ScCoGe, film, in (10-10) orientation,, approximately 11 Å thick, indexed in the ordered unit cell, with Y on the outermost Sc sites / r2SCAN meta-GGA / work function Φ 3.16 eV
(11-20)-oriented ZrAgAl surface (P6_3/mmc), film thickness 9.1 Å / DFT (PBEsol) / work function Φ 4.50 eV